Relaxed structures from a DFT study of atomic O adsorbed on Mo(110) precovered with 3.6 PF3 per nm²

They can include metastable forms and reference structures, such as a clean host or a free molecule. Learned potentials proposed many of the starting structures, and made any amorphous part.

A slab (F12Mo64OP4), relaxed in rev-vdW-DF2 with the first 32 atoms held:
81
Lattice="10.9074 0 0 -3.6358 10.2836 0 0 0 22.5" pbc="T T F"
Mo 0 0 6
Mo 2.727 0 6
Mo 5.454 0 6
Mo 8.181 0 6
Mo -0.909 2.571 6
Mo 1.818 2.571 6
Mo 4.545 2.571 6
Mo 7.272 2.571 6
Mo -1.818 5.142 6
Mo 0.909 5.142 6
Mo 3.636 5.142 6
Mo 6.363 5.142 6
Mo -2.727 7.713 6
Mo 0 7.713 6
Mo 2.727 7.713 6
Mo 5.454 7.713 6
Mo 0.909 1.285 8.226
Mo 3.636 1.285 8.226
Mo 6.363 1.285 8.226
Mo 9.089 1.285 8.226
Mo 0 3.856 8.226
Mo 2.727 3.856 8.226
Mo 5.454 3.856 8.226
Mo 8.181 3.856 8.226
Mo -0.909 6.427 8.226
Mo 1.818 6.427 8.226
Mo 4.545 6.427 8.226
Mo 7.272 6.427 8.226
Mo -1.818 8.998 8.226
Mo 0.909 8.998 8.226
Mo 3.636 8.998 8.226
Mo 6.363 8.998 8.226
Mo 8.193 0.02 10.444
Mo 4.531 2.557 10.45
Mo 6.366 5.146 10.405
Mo -2.722 7.734 10.446
Mo 2.731 7.697 10.427
Mo 7.266 10.263 10.448
Mo -0.898 2.557 10.456
Mo 1.819 2.589 10.459
Mo 7.27 2.577 10.476
Mo -1.812 5.136 10.488
Mo 0.915 5.134 10.492
Mo 3.646 5.147 10.488
Mo 0.004 7.714 10.482
Mo 5.45 7.711 10.487
Mo -0.913 10.281 10.481
Mo 1.826 10.277 10.476
Mo 0.893 1.316 12.643
Mo 3.664 1.264 12.604
Mo 6.369 1.287 12.618
Mo 9.089 1.282 12.594
Mo 2.799 3.786 12.623
Mo 8.2 3.832 12.605
Mo 1.828 6.394 12.649
Mo 4.518 6.431 12.624
Mo -0.959 6.468 12.62
Mo 0.893 9.011 12.619
Mo 3.626 8.964 12.643
Mo 6.358 8.992 12.606
Mo 5.487 3.85 12.657
Mo -0.005 3.863 12.704
Mo 7.314 6.457 12.664
Mo -1.825 8.986 12.653
O 0.41 5.518 13.822
P 4.748 3.883 14.872
P 7.704 7.182 14.854
P 2.956 8.98 14.885
P 0.761 1.48 14.993
F 3.111 3.987 15.102
F -2.103 8.386 15.127
F 1.337 8.936 15.161
F 0.379 2.875 15.665
F 10.625 0.596 15.798
F 6.584 7.846 15.773
F 2.021 1.182 15.911
F 4.93 2.651 15.855
F 5.095 5.016 15.924
F 3.292 7.806 15.895
F 3.245 10.181 15.877
F 8.29 6.222 15.977

A slab (F12Mo64OP4), relaxed in rev-vdW-DF2 with the first 32 atoms held:
81
Lattice="10.9074 0 0 -3.6358 10.2836 0 0 0 22.5" pbc="T T F"
Mo 0 0 6
Mo 2.727 0 6
Mo 5.454 0 6
Mo 8.181 0 6
Mo -0.909 2.571 6
Mo 1.818 2.571 6
Mo 4.545 2.571 6
Mo 7.272 2.571 6
Mo -1.818 5.142 6
Mo 0.909 5.142 6
Mo 3.636 5.142 6
Mo 6.363 5.142 6
Mo -2.727 7.713 6
Mo 0 7.713 6
Mo 2.727 7.713 6
Mo 5.454 7.713 6
Mo 0.909 1.285 8.226
Mo 3.636 1.285 8.226
Mo 6.363 1.285 8.226
Mo 9.089 1.285 8.226
Mo 0 3.856 8.226
Mo 2.727 3.856 8.226
Mo 5.454 3.856 8.226
Mo 8.181 3.856 8.226
Mo -0.909 6.427 8.226
Mo 1.818 6.427 8.226
Mo 4.545 6.427 8.226
Mo 7.272 6.427 8.226
Mo -1.818 8.998 8.226
Mo 0.909 8.998 8.226
Mo 3.636 8.998 8.226
Mo 6.363 8.998 8.226
Mo 5.457 0.023 10.428
Mo 3.655 5.147 10.425
Mo 6.34 5.121 10.447
Mo -0.005 7.694 10.45
Mo 4.542 10.265 10.447
Mo 0.004 0.003 10.467
Mo -0.895 2.581 10.455
Mo 1.811 2.559 10.46
Mo 4.536 2.572 10.481
Mo 7.281 2.565 10.476
Mo 0.924 5.137 10.476
Mo 9.087 5.141 10.47
Mo -2.72 7.743 10.462
Mo 2.726 7.708 10.487
Mo 5.466 7.71 10.496
Mo -0.901 10.283 10.481
Mo 0.939 1.258 12.618
Mo 3.65 1.298 12.621
Mo 6.377 1.273 12.598
Mo 8.186 3.825 12.623
Mo -0.016 3.866 12.614
Mo 5.444 3.892 12.608
Mo -0.859 6.414 12.618
Mo 1.82 6.441 12.604
Mo 7.361 6.359 12.635
Mo -1.879 9.006 12.62
Mo 3.557 9.056 12.63
Mo 9.085 1.297 12.656
Mo 2.769 3.87 12.657
Mo 4.59 6.42 12.68
Mo 0.921 8.991 12.659
Mo 6.346 8.956 12.68
O 4.876 8.079 13.817
P 9.771 1.129 14.89
P 2.064 4.235 14.851
P 7.961 6.134 14.881
P 0.204 9.345 14.851
F 0.478 1.215 15.17
F 0.469 4.06 15.168
F -1.366 6.292 15.247
F -1.389 9.135 15.173
F 3.929 0.492 15.562
F 2.189 5.66 15.565
F 7.756 4.779 15.692
F 5.909 10.119 15.777
F 9.372 2.186 15.997
F 7.442 7.108 16.017
F 2.55 3.373 16.085
F 0.715 8.5 16.085

A slab (F12Mo64OP4), relaxed in rev-vdW-DF2 with the first 32 atoms held:
81
Lattice="10.9074 0 0 -3.6358 10.2836 0 0 0 22.5" pbc="T T F"
Mo 0 0 6
Mo 2.727 0 6
Mo 5.454 0 6
Mo 8.181 0 6
Mo -0.909 2.571 6
Mo 1.818 2.571 6
Mo 4.545 2.571 6
Mo 7.272 2.571 6
Mo -1.818 5.142 6
Mo 0.909 5.142 6
Mo 3.636 5.142 6
Mo 6.363 5.142 6
Mo -2.727 7.713 6
Mo 0 7.713 6
Mo 2.727 7.713 6
Mo 5.454 7.713 6
Mo 0.909 1.285 8.226
Mo 3.636 1.285 8.226
Mo 6.363 1.285 8.226
Mo 9.089 1.285 8.226
Mo 0 3.856 8.226
Mo 2.727 3.856 8.226
Mo 5.454 3.856 8.226
Mo 8.181 3.856 8.226
Mo -0.909 6.427 8.226
Mo 1.818 6.427 8.226
Mo 4.545 6.427 8.226
Mo 7.272 6.427 8.226
Mo -1.818 8.998 8.226
Mo 0.909 8.998 8.226
Mo 3.636 8.998 8.226
Mo 6.363 8.998 8.226
Mo 7.294 2.586 10.437
Mo 3.619 5.125 10.435
Mo 0.911 5.161 10.443
Mo -0.005 7.691 10.449
Mo 5.447 7.731 10.434
Mo 1.817 10.28 10.421
Mo 2.725 0.003 10.498
Mo 10.899 0.006 10.491
Mo 1.811 2.585 10.454
Mo 4.55 2.564 10.479
Mo 9.998 2.554 10.469
Mo -1.812 5.146 10.479
Mo 6.349 5.151 10.479
Mo 2.729 7.719 10.482
Mo 8.176 7.712 10.483
Mo 4.537 10.28 10.484
Mo 3.599 1.322 12.62
Mo 6.36 1.26 12.645
Mo 2.708 3.873 12.592
Mo 5.444 3.873 12.592
Mo 8.152 3.863 12.597
Mo -0.911 6.424 12.646
Mo 1.826 6.405 12.608
Mo 7.284 6.415 12.613
Mo 4.551 6.479 12.647
Mo -1.764 8.964 12.623
Mo 3.658 8.993 12.644
Mo 6.353 9.04 12.65
Mo 0.911 1.274 12.693
Mo 8.997 1.348 12.664
Mo -0.001 3.768 12.672
Mo 0.875 8.934 12.675
O -3.131 9.918 13.825
P -0.796 3.159 14.775
P 0.443 8.082 14.806
P 5.659 1.465 14.867
P 5.236 6.586 14.88
F 9.468 1.636 15.023
F -0.678 6.856 15.018
F 4.054 1.452 15.185
F 6.846 6.449 15.167
F 8.878 3.889 15.505
F 5.959 2.769 15.726
F 1.549 7.331 15.688
F 5.058 7.889 15.772
F 6.045 0.415 15.988
F 4.792 5.541 15.98
F -0.148 8.947 16.001
F 0.123 3.095 16.069

A slab (F12Mo64OP4), relaxed in rev-vdW-DF2 with the first 32 atoms held:
81
Lattice="10.9074 0 0 -3.6358 10.2836 0 0 0 22.5" pbc="T T F"
Mo 0 0 6
Mo 2.727 0 6
Mo 5.454 0 6
Mo 8.181 0 6
Mo -0.909 2.571 6
Mo 1.818 2.571 6
Mo 4.545 2.571 6
Mo 7.272 2.571 6
Mo -1.818 5.142 6
Mo 0.909 5.142 6
Mo 3.636 5.142 6
Mo 6.363 5.142 6
Mo -2.727 7.713 6
Mo 0 7.713 6
Mo 2.727 7.713 6
Mo 5.454 7.713 6
Mo 0.909 1.285 8.226
Mo 3.636 1.285 8.226
Mo 6.363 1.285 8.226
Mo 9.089 1.285 8.226
Mo 0 3.856 8.226
Mo 2.727 3.856 8.226
Mo 5.454 3.856 8.226
Mo 8.181 3.856 8.226
Mo -0.909 6.427 8.226
Mo 1.818 6.427 8.226
Mo 4.545 6.427 8.226
Mo 7.272 6.427 8.226
Mo -1.818 8.998 8.226
Mo 0.909 8.998 8.226
Mo 3.636 8.998 8.226
Mo 6.363 8.998 8.226
Mo 8.193 0.015 10.446
Mo 1.796 2.573 10.427
Mo 0.024 7.727 10.433
Mo 2.719 7.697 10.448
Mo 0.002 0.001 10.483
Mo 2.72 0.004 10.478
Mo -0.904 2.581 10.482
Mo 4.521 2.56 10.453
Mo 7.257 2.582 10.473
Mo 0.912 5.141 10.491
Mo 9.083 5.125 10.46
Mo 3.656 5.153 10.464
Mo 6.367 5.159 10.462
Mo -2.726 7.711 10.491
Mo 5.435 7.717 10.457
Mo 1.824 10.279 10.476
Mo 3.616 1.291 12.585
Mo 6.35 1.267 12.621
Mo 8.99 1.341 12.582
Mo -0.007 3.82 12.643
Mo 8.193 3.845 12.633
Mo 1.801 6.447 12.617
Mo 4.543 6.43 12.619
Mo 7.217 6.461 12.609
Mo -1.753 8.975 12.622
Mo 0.906 8.995 12.597
Mo 0.89 1.272 12.671
Mo 2.693 3.819 12.663
Mo 5.439 3.869 12.674
Mo -0.896 6.418 12.652
Mo 3.664 8.996 12.661
Mo 6.362 9.016 12.677
O -3.141 9.921 13.827
P 6.191 3.519 14.862
P -1.557 6.687 14.877
P 2.182 3.954 14.955
P 3.759 8.796 15.008
F 7.795 3.685 15.165
F 7.734 6.649 15.162
F 0.705 3.547 15.447
F 6.05 2.129 15.63
F 2.253 5.339 15.736
F 4.464 7.525 15.668
F -1.294 8.022 15.699
F 2.428 8.723 15.871
F 4.5 9.896 15.878
F 2.951 3.09 16.041
F -1.182 5.688 16.044
F 5.731 4.441 16.064

A slab (F12Mo64OP4), relaxed in rev-vdW-DF2 with the first 32 atoms held:
81
Lattice="10.9074 0 0 -3.6358 10.2836 0 0 0 22.5" pbc="T T F"
Mo 0 0 6
Mo 2.727 0 6
Mo 5.454 0 6
Mo 8.181 0 6
Mo -0.909 2.571 6
Mo 1.818 2.571 6
Mo 4.545 2.571 6
Mo 7.272 2.571 6
Mo -1.818 5.142 6
Mo 0.909 5.142 6
Mo 3.636 5.142 6
Mo 6.363 5.142 6
Mo -2.727 7.713 6
Mo 0 7.713 6
Mo 2.727 7.713 6
Mo 5.454 7.713 6
Mo 0.909 1.285 8.226
Mo 3.636 1.285 8.226
Mo 6.363 1.285 8.226
Mo 9.089 1.285 8.226
Mo 0 3.856 8.226
Mo 2.727 3.856 8.226
Mo 5.454 3.856 8.226
Mo 8.181 3.856 8.226
Mo -0.909 6.427 8.226
Mo 1.818 6.427 8.226
Mo 4.545 6.427 8.226
Mo 7.272 6.427 8.226
Mo -1.818 8.998 8.226
Mo 0.909 8.998 8.226
Mo 3.636 8.998 8.226
Mo 6.363 8.998 8.226
Mo 8.192 0.018 10.443
Mo 1.795 2.574 10.429
Mo 0.025 7.726 10.429
Mo 0.002 0 10.482
Mo 2.719 0.003 10.477
Mo -0.903 2.582 10.479
Mo 4.521 2.559 10.454
Mo 7.256 2.581 10.47
Mo 0.912 5.14 10.49
Mo 9.084 5.124 10.459
Mo 3.658 5.151 10.465
Mo 6.363 5.161 10.463
Mo -2.726 7.71 10.49
Mo 2.724 7.695 10.454
Mo 5.433 7.718 10.462
Mo 1.824 10.279 10.477
Mo 3.613 1.287 12.583
Mo 6.351 1.264 12.629
Mo 8.986 1.34 12.576
Mo -0.011 3.818 12.644
Mo 8.193 3.846 12.63
Mo 1.788 6.445 12.609
Mo 4.551 6.417 12.643
Mo 7.224 6.458 12.605
Mo -1.747 8.97 12.621
Mo 0.902 8.99 12.6
Mo 0.889 1.268 12.671
Mo 2.687 3.815 12.663
Mo 5.44 3.857 12.674
Mo -0.9 6.415 12.655
Mo 3.646 8.996 12.659
Mo 6.364 9.024 12.671
O -3.133 9.914 13.824
P 6.197 3.428 14.843
P -1.567 6.67 14.88
P 3.892 8.393 14.901
P 2.166 3.803 14.957
F 7.779 3.671 15.184
F 7.724 6.634 15.165
F 4.498 6.904 15.203
F 0.657 3.446 15.404
F 6.136 1.977 15.52
F -1.3 7.996 15.715
F 2.304 5.103 15.856
F 2.672 8.257 15.904
F 4.866 9.156 15.892
F 2.867 2.799 15.969
F -1.193 5.659 16.038
F 5.662 4.228 16.099
